Computed values

optB86b-vdW predicts that rock-salt YN in Fm-3m has a Poisson's ratio (Hill average) of 0.198, a longitudinal speed of sound in a polycrystal of 7.566 km/s, a transverse speed of sound in a polycrystal of 4.643 km/s and an elastic Debye temperature of 625.5 K. MACE-MPA-0 (machine-learned potential) gives TiTaSiGe in Pmmm (under biaxial strain of -3% in the (010) plane) an energy relative to the unstrained cell of 38.18 meV/atom and a mean in-plane stress, positive in tension of -13.78 GPa. r²SCAN gives WMoN2 in P3m1 (remark: doubtful: the k-mesh, or the interpolation on it, may be too coarse) a mean Fermi velocity of 3.698 10⁵ m/s. r2SCAN+rVV10 predicts that WCrB8 in C2/m has a density of states within about 0.2 eV of the Fermi level of 0.101 states/eV per atom.